| Compound | Symmetry | Case | experiment | Functional | Remark | Result |
|---|---|---|---|---|---|---|
| SrCaO2 | I41/amd | -3% uniaxial strain along [110] | - | HSE06 | - | calculated lowest direct band-gap energy E_dir 4.979 eV |
| NbNi5 | F-43m, No. 216 | - | - | PBEsol | - | formation enthalpy -0.22 eV/atom |
| LiInTe2 | P-3m1 | - | LiInTe2 (chalcopyrite, I-42d): band gap 1.46 eV | GW (G0W0 from HSE06) | - | calculated E_gap 0.96 eV |
| SrNb2Cu2 | I4/mmm, No. 139 | in the unit cell of SrNb2Ir2 | - | r²SCAN+SOC | - | electronic DOS in a window of about ±0.2 eV centered on the Fermi energy 1.500 states/eV per atom |
| Zr2Mo2C3 | R-3m, No. 166 | - | - | vdW-DF-cx | doubtful: it includes the strain energy of another functional's geometry | formation enthalpy -0.61 eV/atom |
| In3Al2PSb4 | R3m, No. 160 | under biaxial strain of +1% in the (0001) plane | - | GAM | - | strain energy per atom 1.607 meV/atom; ⟨σ_∥⟩ (tension positive) 0.842 GPa |
| Hf2NbCN2 | Imm2, No. 44 | - | - | rMS-RPBEl | doubtful: it includes the strain energy of another functional's geometry | formation enthalpy -1.25 eV/atom |
| Zn3Ag | P-6m2, No. 187 | - | - | TM | - | average volume per atom 14.6 Å^3/atom |
| La2Ni2AlSi | P4mm, No. 99 | - | - | r2SCAN | without LO-TO splitting | ω_max(Γ) 317 1/cm |
| RbKPdBr4 | Pmmm | - | - | PBEsol | - | formation enthalpy -1.29 eV/atom |
| FeScF6 | R-3, No. 148 | - | - | PBEsol | - | bulk modulus B_0 13 GPa |
| RbAgZnS2 | C2/c | - | - | PET-OMat-S (machine-learned potential) | - | modulus of rigidity (Hill average) 9.60 GPa; aggregate Young's modulus Y (VRH) 26.59 GPa; Poisson's ratio ν_H in the Hill approximation 0.385; longitudinal acoustic velocity (polycrystalline average) 3.438 km/s; v_t (polycrystal) 1.486 km/s; Θ_D (elastic) 171.7 K |
| Li5NbO5 | C2/m, No. 12 | - | - | rev-vdW-DF2 | - | calculated E_gap 3.22 eV |
| CsScTe2 | R-3m | - | - | PET-MAD-S 1.6 (machine-learned potential) | - | average volume per atom 36.1 Å^3/atom |
| Ca2Ga3 | Immm, No. 71 | - | - | r2SCAN | - | electronic DOS in a window of about ±0.2 eV centered on the Fermi energy 0.506 states/eV per atom; direction-averaged ω_p 5.275 eV; ρ_0λ averaged over transport directions 14.65 10⁻¹⁶ Ω m² |
| Cd4S3Te | R3m, No. 160 | - | - | HSE06 | - | calculated E_gap 0.67 eV |
| CoN | F-43m, No. 216 | at 9 GPa | - | rSCAN | - | electronic DOS in a window of about ±0.2 eV centered on the Fermi energy 0.692 states/eV per atom; Fermi-surface average of v_F 5.128 10⁵ m/s |
| AgPbAsO4 | P-1, No. 2 | - | - | PBEsol | - | v_t (polycrystal) 1.640 km/s; Θ_D (elastic) 219.8 K |
| Pb5Se4Te | R-3m | - | - | HISS | - | calculated lowest direct band-gap energy E_dir 0.948 eV |
| CrCoPd2 | P4/mmm | - | - | HISS | doubtful: it relaxed to a cell whose proportions differ from the given one's by over 8% | electronic DOS in a window of about ±0.2 eV centered on the Fermi energy 0.485 states/eV per atom; spin polarisation in the vicinity of the Fermi level 17.65 %; modulus of rigidity (Hill average) 32.30 GPa; aggregate Young's modulus Y (VRH) 89.37 GPa; C11 189.2 GPa; C12 74.78 GPa |
| α-NaFeO2-type SrHfN2 | - | under biaxial strain of +1% in the (0001) plane | - | WC | - | calculated E_gap 0.31 eV |
| Sr5Se4Te | Immm, No. 71 | - | - | PET-OMat-S+D3(BJ) (machine-learned potential) | - | softest optical mode frequency at q = 0 (negative if unstable) 54.18 1/cm |
| SrAu4P2 | R-3m, No. 166 | - | - | PET-MAD-S 1.6 (machine-learned potential) | - | softest optical mode frequency at q = 0 (negative if unstable) -59.26 1/cm |
| ZrSnC2 | P3m1, No. 156 | - | - | PBEsol on HSE06 bands+SOC | - | orientation-averaged electron mobility at 300 K 251.3 cm²/Vs; mobility of electrons within the basal plane at T = 300 K 374.8 cm²/Vs; c-axis electron mobility at 300 K 4.407 cm²/Vs; μ_h (300 K, directional average) 41.97 cm²/Vs; in-plane (ab) hole mobility at 300 K 23.82 cm²/Vs; c-axis hole mobility at 300 K 78.28 cm²/Vs |